Computed values

With r²SCAN, we obtain for Au2GaGe2 (Cmc21) a lowest optical phonon at the zone centre (negative if imaginary) of 37.12 cm⁻¹.
With HSE06, we obtain for Ca2SnPbAsP (P4mm, No. 99) (+2% biaxial strain parallel to (001)) a density of states within about 0.2 eV of the Fermi level of 0.215 states/eV per atom, an energy relative to the unstrained cell of 7.897 meV/atom and a mean in-plane stress, positive in tension of 2.156 GPa.